DFT results

When the transition state of the gas-phase protolysis Hf(CH3O)2(NH2)2 + NH3 → Hf(CH3O)(NH2)3 + CH3OH (singlet path) is calculated with ωB97X-D3(BJ), the breaking Hf–O bond length is 2.26 Å, the order of the breaking hafnium-oxygen bond from Mayer analysis is 0.44, the breaking H–N bond length is 1.38 Å, the order of the breaking hydrogen-nitrogen bond from Mayer analysis is 0.39, the bond-forming Hf···N distance is 2.23 Å and the Mayer's bond order for the nascent hafnium-nitrogen bond is 0.67.
When the HfF$_3$-OHf(OH)$_3$ cluster model of HfO$_2$ at the second transition state of Hf–O cleavage by HF(aq) with H$_3$O⁺(aq) (3 further explicit waters, etchant at 1 mol/L, its parts already together, a path on which the metal first binds the new group; at this point: Hf-O breaks) is calculated with B3LYP-D4/C-PCM, the hafnium–oxygen separation along the bond to the leaving group is 2.902 Å and the imaginary-mode frequency ν$_i$ (magnitude) is 92 cm⁻¹.
When the transition state for the gas-phase protolysis reaction Hf(CH$_3$O)(NH$_2$)$_3$ + NH$_3$ → Hf(NH$_2$)$_4$ + CH$_3$OH (singlet path) is calculated with ωB97X-D3(BJ), the breaking Hf–O bond length is 2.27 Å, the order of the breaking hafnium-oxygen bond from Mayer analysis is 0.43, the breaking H–N bond length is 1.40 Å, the order of the breaking hydrogen-nitrogen bond from Mayer analysis is 0.37, the bond-forming Hf···N distance is 2.23 Å and the Mayer's bond order for the nascent hafnium-nitrogen bond is 0.69.
When the second intermediate in the aqueous cleavage of the Hf-O bond of Hf(OH)$_3$-OHf(OH)$_3$ (a cluster model of HfO$_2$) by F⁻ (2 further explicit waters, etchant at 1 mol/L, a path on which the metal first binds the new group; at this point: with the bond whole and a new group other than water on the metal) is calculated with B3LYP-D4/C-PCM, the hafnium–oxygen separation along the bond to the leaving group is 2.184 Å, the Hf-F bond length (entering group) is 2.041 Å and the angle between the newly bound group and the leaving group at the reaction center is 85 °.
When the third transition state in the aqueous cleavage of the Hf-O bond of Hf(OH)3-OAl(OH)2(H2O) (a cluster model of doped or mixed HfO2) by HF2⁻ (3 further explicit waters, etchant at 1 mol/L, a path on which the metal first binds the new group; at this point: Hf-O breaks) is calculated with B3LYP-D4/C-PCM, the hafnium–oxygen separation along the bond to the leaving group is 2.901 Å and the imaginary-mode frequency ν$_i$ (magnitude) is 106 cm⁻¹.